Compound & Space group & Case & measured & Functional & Mean lattice thermal conductivity κ$_{L}$ at 300 K (BTE, machine learning potential) [W/m-K] & Lattice contribution to the thermal conductivity at 300 K, maximum over all directions (Boltzmann transport, machine-learnt potential) [W/m-K] & Lattice thermal conductivity along the least conductive direction at 300 K (BTE, machine-learned potential) [W/m-K] & Lattice thermal conductivity anisotropy ratio κ$_{max}$/κ$_{min}$ at 300 K (BTE, machine-learned potential) & Average isotopically pure lattice thermal conductivity at 300 K (BTE, machine-learning potential) [W/m-K] & MLIP-BTE average phonon linewidth normalized by frequency at 300 K [%] \\
\hline
hexagonal GaN & - & temperature: 300, grain: 20 & thermal conductivity 2.2 W/(cm K) (n-type) & Boltzmann equation in PET-MAD, on a structure that the potential relaxed and DFT didn't & 214.21 & 214.31 & 214.16 & 1.00 & 290.81 & 0.17 \\
TlMnGaO5 & Pbam & temperature: 300 & - & Boltzmann equation in PET-OMat, on a structure that the potential relaxed and DFT didn't & 2.11 & 2.80 & 1.72 & 1.63 & 2.11 & 4.07 \\
RbNaMgCl$_{4}$ & Pnma & temperature: 300 & - & Boltzmann equation in PET-MAD, on a structure that the potential relaxed and DFT didn't & 0.60 & 0.71 & 0.55 & 1.30 & 0.61 & 7.48 \\
rutile HfO$_{2}$ & - & temperature: 300, grain: 20 & HfO2 (phase not stated): thermal conductivity 1.14 W/(m K) (298 to 698 K) & Boltzmann equation in PET-MAD, on a structure that the potential relaxed and DFT didn't & 25.09 & 31.28 & 22.00 & 1.42 & 25.24 & 1.40 \\